{"compound": "NiCu", "space_group": "P-6m2", "method": "r2SCAN", "density of states N(E) averaged over approximately E_F ± 0.2 eV [states/eV per atom]": 0.821, "average v_F [10⁵ m/s]": 3.621, "direction-averaged Drude plasma frequency [eV]": 5.634, "ħω_p,ab [eV]": 5.987, "Drude plasma frequency for light polarized along c [eV]": 4.851, "⟨ρλ⟩ (orientational average) [10⁻¹⁶ Ω m²]": 6.686}
{"compound": "Au2SnSb", "space_group": "R-3m", "system": "-1.5% biaxial strain in the (11-20) plane", "method": "HSE06", "density of states N(E) averaged over approximately E_F ± 0.2 eV [states/eV per atom]": 0.396, "average v_F [10⁵ m/s]": 11.21}
{"compound": "ZrNi2P2", "space_group": "I4/mmm", "method": "r2SCAN", "density of states N(E) averaged over approximately E_F ± 0.2 eV [states/eV per atom]": 0.338}
{"compound": "Zr2Pd2Ag2InAl", "space_group": "P-4m2", "method": "HSE06", "density of states N(E) averaged over approximately E_F ± 0.2 eV [states/eV per atom]": 0.311}
{"compound": "BaZnSnSi₂", "space_group": "I-4m2", "method": "HSE03", "density of states N(E) averaged over approximately E_F ± 0.2 eV [states/eV per atom]": 0.321}
{"compound": "Cu₃In₂Ge", "space_group": "P6/mmm", "system": "on the lattice of Ni3In2Ge", "method": "r2SCAN", "density of states N(E) averaged over approximately E_F ± 0.2 eV [states/eV per atom]": 0.342}
{"compound": "Ti₃NbCN₃", "space_group": "P4/mmm", "method": "PBEsol", "density of states N(E) averaged over approximately E_F ± 0.2 eV [states/eV per atom]": 0.384, "arithmetic mean of the Voigt and Reuss shear moduli [GPa]": 205.2, "Young's modulus (Voigt–Reuss–Hill average) [GPa]": 502.6, "elastic stiffness coefficient c11 [GPa]": 676.8, "elastic stiffness coefficient c12 [GPa]": 115.8, "elastic stiffness coefficient c13 [GPa]": 121.7}
{"compound": "ScTiIr₂", "space_group": "Cmmm", "system": "on the lattice of ScHfIr2", "method": "HSE06", "density of states N(E) averaged over approximately E_F ± 0.2 eV [states/eV per atom]": 0.399, "average v_F [10⁵ m/s]": 5.341}
{"compound": "La4Ga2O", "space_group": "I4/mmm", "method": "BLYP", "density of states N(E) averaged over approximately E_F ± 0.2 eV [states/eV per atom]": 0.820}
{"compound": "Hf₃S₄Te₂", "space_group": "C2/m", "method": "HSE06+D3(BJ)", "density of states N(E) averaged over approximately E_F ± 0.2 eV [states/eV per atom]": 0.074}
{"compound": "In₃BN₂P₂", "space_group": "P3m1", "method": "r2SCAN", "density of states N(E) averaged over approximately E_F ± 0.2 eV [states/eV per atom]": 0.088}
{"compound": "alpha-diplatinum silicide", "system": "+2.4% biaxial strain in the (100) plane, other dimensions held", "method": "HSE12", "density of states N(E) averaged over approximately E_F ± 0.2 eV [states/eV per atom]": 0.196, "average v_F [10⁵ m/s]": 13.39, "elastic strain energy [meV/atom]": 26.08, "⟨σ_∥⟩ (tension positive) [GPa]": 10.46}
{"compound": "Ga₂AlAsSb₂", "space_group": "I-4m2", "system": "-2% uniaxial strain along [110]", "method": "HSE06", "density of states N(E) averaged over approximately E_F ± 0.2 eV [states/eV per atom]": 0.342}
{"compound": "Y₂Mn₂CoNiGe₄", "space_group": "C222", "method": "MVS", "density of states N(E) averaged over approximately E_F ± 0.2 eV [states/eV per atom]": 0.466, "spin polarization near E_F [%]": -17.81, "largest single-site spin moment (m_max) [μ_B]": 3.686}
{"compound": "Co3Ge", "space_group": "I4/mmm", "method": "PBEsol", "density of states N(E) averaged over approximately E_F ± 0.2 eV [states/eV per atom]": 1.222, "average v_F [10⁵ m/s]": 2.132, "spin polarization near E_F [%]": -52.33, "largest single-site spin moment (m_max) [μ_B]": 1.327}
{"compound": "Sc3CoAl3Si2", "space_group": "P-62m", "method": "PBEsol", "density of states N(E) averaged over approximately E_F ± 0.2 eV [states/eV per atom]": 0.340, "arithmetic mean of the Voigt and Reuss shear moduli [GPa]": 90.57, "Young's modulus (Voigt–Reuss–Hill average) [GPa]": 215.2, "elastic stiffness coefficient c11 [GPa]": 219.6, "elastic stiffness coefficient c12 [GPa]": 54.05, "elastic stiffness coefficient c13 [GPa]": 69.69}
{"compound": "Pd₅SnSe₂", "space_group": "I4/mmm", "system": "+3% biaxial strain in the (001) plane, other dimensions held", "method": "HSE06+D3(BJ)", "density of states N(E) averaged over approximately E_F ± 0.2 eV [states/eV per atom]": 0.408, "⟨σ_∥⟩ (tension positive) [GPa]": 4.761}
{"compound": "BaSrZn₄", "space_group": "Imm2", "method": "PBEsol", "density of states N(E) averaged over approximately E_F ± 0.2 eV [states/eV per atom]": 0.611, "arithmetic mean of the Voigt and Reuss shear moduli [GPa]": 12.80, "Young's modulus (Voigt–Reuss–Hill average) [GPa]": 34.43, "direction-averaged Drude plasma frequency [eV]": 3.328, "⟨ρλ⟩ (orientational average) [10⁻¹⁶ Ω m²]": 21.66, "Poisson's ratio (Voigt–Reuss–Hill average)": 0.345}
{"compound": "epsilon-tantalum(III) nitride", "space_group": "P-62m", "method": "HISS", "density of states N(E) averaged over approximately E_F ± 0.2 eV [states/eV per atom]": 0.059}
{"compound": "YTi₂Ga₄", "space_group": "I4/mmm", "method": "PBEsol", "remark": "doubtful: the average over energy may be far from the value at the Fermi level itself, and can even change the other way", "density of states N(E) averaged over approximately E_F ± 0.2 eV [states/eV per atom]": 0.792}
{"compound": "Ti₃Ge", "space_group": "Pm-3n", "method": "AM05", "density of states N(E) averaged over approximately E_F ± 0.2 eV [states/eV per atom]": 1.539}
{"compound": "PtVTe₃S", "space_group": "P3m1", "method": "LDA", "density of states N(E) averaged over approximately E_F ± 0.2 eV [states/eV per atom]": 0.626, "spin polarization near E_F [%]": 57.99, "largest single-site spin moment (m_max) [μ_B]": 1.610}
{"compound": "BaSrNi₂Si₂", "space_group": "P4mm", "system": "on the lattice of BaCaNi2Si2", "method": "HSE06", "density of states N(E) averaged over approximately E_F ± 0.2 eV [states/eV per atom]": 0.484}
{"compound": "Ca₂InGaP₂", "space_group": "P4mm", "system": "at 3 GPa", "method": "HSE06", "density of states N(E) averaged over approximately E_F ± 0.2 eV [states/eV per atom]": 0.192}